Calculated properties

Crystal; System; Functional; Remark; Result
gaseous W(iPr)Cl5⁺; doublet, rearranged, cation of: pentachloro(isopropyl)tungsten; ωB97X-D3(BJ); -; "Hirshfeld charge on the W atom 0.55 e; least positive Hirshfeld charge on one Cl atom 0.01 e; most positive Hirshfeld charge on one Cl atom 0.09 e; Hirshfeld spin population on the W atom 0.74; lowest Hirshfeld spin population on one Cl atom 0.01; highest Hirshfeld spin population on one Cl atom 0.10"
gaseous WCpH2⁻; triplet, anion of: (cyclopentadienyl)dihydridotungsten; ωB97X-D3(BJ); -; "Hirshfeld charge on the W atom -0.05 e; Hirshfeld charge on the cyclopentadienyl ligand -0.50 e; least positive Hirshfeld charge on one lone H on the central W -0.23 e; most positive Hirshfeld charge on one lone H on the central W -0.22 e; Hirshfeld spin population on the W atom 1.67; Hirshfeld spin population on the cyclopentadienyl ligand 0.26"
gaseous WCl5(SMe2); name: pentachloro(dimethyl sulfide)tungsten; ωB97X-D3(BJ); -; "Hirshfeld charge on the W atom 0.44 e; least positive Hirshfeld charge on one Cl atom -0.19 e; most positive Hirshfeld charge on one Cl atom -0.10 e; Hirshfeld charge on the dimethyl sulfide ligand 0.28 e; Hirshfeld spin population on the W atom 0.74; lowest Hirshfeld spin population on one Cl atom -0.01"
gaseous WBr⁺; quintet, cation of: tungsten monobromide; ωB97X-D3(BJ); -; "Hirshfeld charge on the W atom 0.85 e; Hirshfeld charge on the Br atom 0.14 e; Hirshfeld spin population on the W atom 3.93; Hirshfeld spin population on the Br atom 0.07"
gaseous WH2⁺; sextet, rearranged, cation of: tungsten dihydride; ωB97X-D3(BJ); -; "Hirshfeld charge on the W atom 0.77 e; Hirshfeld charge on each H atom 0.11 e; Hirshfeld spin population on the W atom 4.83; Hirshfeld spin population on each H atom 0.08"
gaseous W(NH3); name: amminetungsten; ωB97X-D3(BJ); -; "Hirshfeld charge on the W atom -0.28 e; Hirshfeld charge on the ammine ligand 0.28 e; Hirshfeld spin population on the W atom 3.91; Hirshfeld spin population on the ammine ligand 0.09"
gaseous WCp(NO); name: (cyclopentadienyl)(nitrosyl)tungsten; ωB97X-D3(BJ); a ground state's spin is unsure; "Hirshfeld charge on the W atom 0.32 e; Hirshfeld charge on the cyclopentadienyl ligand 0.04 e; Hirshfeld charge on the nitrosyl ligand -0.35 e; Hirshfeld spin population on the W atom 2.03; Hirshfeld spin population on the cyclopentadienyl ligand 0.29; Hirshfeld spin population on the nitrosyl ligand -0.31"
gaseous WOCl4(C2H4); name: tetrachloro(ethylene)oxotungsten; ωB97X-D3(BJ); -; "Hirshfeld charge on the W atom 0.67 e; Hirshfeld charge on the O atom -0.22 e; Hirshfeld charge on each Cl atom -0.12 e; Hirshfeld charge on the ethylene ligand 0.03 e"
gaseous WCl5(NHMe)⁺; doublet, cation of: pentachloro(methylamido)tungsten; ωB97X-D3(BJ); the ion is at best metastable; "Hirshfeld charge on the W atom 0.62 e; least positive Hirshfeld charge on one Cl atom -0.01 e; most positive Hirshfeld charge on one Cl atom 0.07 e; Hirshfeld charge on the methylamido ligand 0.34 e; Hirshfeld spin population on the W atom -0.01; lowest Hirshfeld spin population on one Cl atom -0.02"
gaseous WPhCl5⁻; doublet, anion of: pentachloro(phenyl)tungsten; ωB97X-D3(BJ); -; "Hirshfeld charge on the W atom 0.48 e; Hirshfeld charge on the phenyl ligand -0.40 e; least positive Hirshfeld charge on one Cl atom -0.31 e; most positive Hirshfeld charge on one Cl atom -0.15 e; Hirshfeld spin population on the W atom 0.78; Hirshfeld spin population on the phenyl ligand 0.04"